formula, space group, theory, remark, ΔEf [eV atom⁻¹]
TiFe4Au, F-43m, r2SCAN+rVV10, doubtful, -0.11
W3N, P6322, revTPSS, doubtful: it includes the strain energy of another functional's geometry, -0.02
Pb5STe4, R3m, DFT (PBEsol), -, -0.18
Na6OSI2, Fm-3m, PBEsol+D3(BJ), -, -1.56
In4PAs2Sb, P-4m2, DFT (r2SCAN), -, -0.33
Ag2CuVTe4, P-42m, DFT (r2SCAN), -, -0.24
SrSnS2, Pm, WC, -, -1.48
BaAgAuF6, C2, vdW-DF-C09, -, -2.09
La2Ru2GeSi, P4mm, MS-PBEl, -, -0.76
ScAu4In, Cmmm, PET-OMat-S (machine-learned potential), -, -0.51
LaYInGa, P4mm, DFT (PBEsol), -, -0.57
Mg2CdZnSeS3, Pm, r2SCAN+D3(BJ)-ATM, doubtful: it includes the strain energy of another functional's geometry, -1.25
In2Ag2SnSb, P4mm, MACE-MPA-0 (machine-learned potential), -, 0.01
AgCuAl, Cc, PET-OMat-S (machine-learned potential), -, -0.10
MgCd4SeS4, I-4, hybrid DFT (HSE06), -, -0.94
Cs4Au2PAs, Amm2, PET-MAD-S 1.6 (machine-learned potential), -, -0.60
fergusonite YNbO4, -, DFT (r2SCAN), -, -3.47
NiPt2Au9, C2/m, PET-OMat-S (machine-learned potential), -, 0.02
Mg3Hf2Zr4In3, P-1, DFT (r2SCAN), -, -0.20
MgZr3Pt2CuAl2, Amm2, TM, doubtful: it includes the strain energy of another functional's geometry, -0.69
Ba3GeS4O, R3m, DFT (r2SCAN), -, -1.98
Pd5Ge, R32, DFT (r2SCAN), -, -0.23
Tl2O2ClI, Pmm2, rVV10, -, -0.75
Hf3Ga5, Pmmm, DFT-LDA, -, -0.51
YRhSe, F-43m, DFT (r2SCAN), -, -1.21
Sc2TiZn6, P6/mmm, rVV10, doubtful: it includes the strain energy of another functional's geometry, -0.28
Co2SbAsS2, P21, r2SCAN+rVV10, -, -0.47
RuIrNiAl3, P3m1, SCAN, -, -0.99
BaSr3Te4, Pm-3m, DFT (r2SCAN), -, -2.04
CaAlAsO, P63mc, DFT (PBEsol), -, -1.88
Be2Zn2SeS3, C2, DFT (PBEsol), -, -0.90
MgV2S5O, Cm, DFT-LDA, doubtful: it includes the strain energy of another functional's geometry, -1.07